Calculated properties

monoclinic Ga6N5P (Cm), (001)-plane biaxial strain: +1%
functional: DFT (PBE)
cell volume per atom: 13.3 Å^3/atom